Calculated properties

crystal & space group & case & functional & remark & result \\
\hline
ZrSiO$_4$ & I4$_1$/amd & (F$_{O}$ + P$_{Si}$) complex & HSE06 & some electrons of F_O–P_Si(-4) may be the host's own; the host may rearrange around F_O(-1); some electrons of P_Si(-3) may be the host's own & complex binding energy (Fermi level at the host's own trapped electron's level, energy cost of separating the pair) 1.66 eV \\
monoclinic HfO$_2$ & - & (Ca$_{Hf}$ + Ca$_{Hf}$) complex & PBE0 & the host may rearrange around Ca_Hf–Ca_Hf(-2); the host may rearrange around Ca_Hf(0) & complex binding energy ((Ca$_{Hf}$-Ca$_{Hf}$)$^{2-}$ formed from Ca$_{Hf}^{2-}$ + Ca$_{Hf}^{0}$, energy cost of separating the pair) 0.92 eV \\
Si$_2$N$_2$O & Cmc2$_1$ & (B$_{Si}$ + H$_{i}$) complex & PBE0 & B_Si–H_i(-2) is lower with its parts further apart & complex binding energy ((B$_{Si}$-H$_{i}$)$^{2-}$ formed from B$_{Si}^{-}$ + H$_{i}^{-}$, energy cost of separating the pair) -0.68 eV \\
alpha-Al2O3 & R-3c & C on Al's site next to Si on Al's site & HSE06 & the host may rearrange around C_Al(-2) & complex binding energy ((C$_{Al}$-Si$_{Al}$)$^{-}$ formed from C$_{Al}^{2-}$ + Si$_{Al}^{+}$, energy cost of separating the pair) 1.69 eV \\
alpha-quartz SiO$_2$ & - & (B$_{Si}$ + Mg$_{Si}$) complex & HSE06 & the host may rearrange around Mg_Si(0) & complex binding energy ((B$_{Si}$-Mg$_{Si}$)$^{0}$ formed from B$_{Si}^{0}$ + Mg$_{Si}^{0}$, energy cost of separating the pair) 2.96 eV; complex binding energy ((B$_{Si}$-Mg$_{Si}$)$^{-}$ formed from B$_{Si}^{-}$ + Mg$_{Si}^{0}$, energy cost of separating the pair) 1.59 eV \\
zincblende Si$_{0.5}$Ge$_{0.5}$ & - & (Sn$_{Ge}$ + O$_{i}$) complex, ordered alloy & r2SCAN & Sn_Ge–O_i(0) can rearrange into a lower defect; Sn_Ge(0) can rearrange into a lower defect & complex binding energy ((Sn$_{Ge}$-O$_{i}$)$^{0}$ formed from Sn$_{Ge}^{0}$ + O$_{i}^{0}$, energy cost of separating the pair) -0.09 eV \\
cubic BAs & F-43m & C on As's site next to a vacancy of As & HSE06 & C_As–v_As(0) can rearrange into a lower defect; v_As(0) can rearrange into a lower defect & complex binding energy (E$_F$ at midgap, energy cost of separating the pair) 0.87 eV; complex binding energy (neutral pair from neutral constituents, energy cost of separating the pair) 1.78 eV \\
β-Ga$_2$O$_3$ & C2/m & (Fe$_{Ga}$ + Hf$_{Ga}$) complex & HSE06 & - & complex binding energy (Fermi level at the host's own trapped hole's level, energy cost of separating the pair) -0.35 eV; complex binding energy (E$_F$ at midgap, energy cost of separating the pair) 0.05 eV; complex binding energy (E$_F$ at the CBM, energy cost of separating the pair) 0.62 eV; complex binding energy (neutral pair from neutral constituents, energy cost of separating the pair) 1.01 eV \\
3C-SiC & F-43m & B on Si's site next to a vacancy of C & HSE06 & - & complex binding energy ((B$_{Si}$-V$_{C}$)$^{+}$ formed from B$_{Si}^{-}$ + V$_{C}^{2+}$, energy cost of separating the pair) 2.34 eV \\
Si-I & - & (Bi$_{Si}$ + S$_{Si}$) complex & r2SCAN & - & complex binding energy ((Bi$_{Si}$-S$_{Si}$)$^{+}$ formed from Bi$_{Si}^{+}$ + S$_{Si}^{0}$, energy cost of separating the pair) 1.18 eV \\
β-Si$_3$N$_4$ & - & (P$_{Si}$ + V$_{Si}$) complex & PBE0 & the host may rearrange around P_Si–v_Si(-1); P_Si–v_Si can rearrange into a lower defect; v_Si can rearrange into a lower defect & complex binding energy ((P$_{Si}$-V$_{Si}$)$^{-}$ formed from P$_{Si}^{+}$ + V$_{Si}^{2-}$, energy cost of separating the pair) 2.00 eV \\
rutile GeO2 & P42/mnm & As on Ge's site next to Sb on Ge's site & HSE06 & - & complex binding energy ((As$_{Ge}$-Sb$_{Ge}$)$^{2+}$ formed from As$_{Ge}^{+}$ + Sb$_{Ge}^{+}$, energy cost of separating the pair) -0.33 eV; complex binding energy ((As$_{Ge}$-Sb$_{Ge}$)$^{0}$ formed from As$_{Ge}^{-}$ + Sb$_{Ge}^{+}$, energy cost of separating the pair) 0.47 eV \\